r2SCAN meta-GGA run on Al3Ca2Pd [R-3m] finished: permittivity at 633 nm (ε1) = -9.5, permittivity at 633 nm (ε2) = 15